Computed values

Task: estimate the PET-MAD-S 1.6 (machine-learned potential) result for Ag4Ga4S6TeSe (P1).
Answer: cell volume per atom 22.9 Å³ per atom